DFT results

compound, symmetry, method, result
monoclinic C10H5Cl4NS2, No. 4, HSE06, theoretical bandgap energy 3.5 eV
orthorhombic Cu2GeTe2Se, No. 36, r2SCAN+rVV10, DOS at the Fermi level (SOC included) 0.08 per eV per atom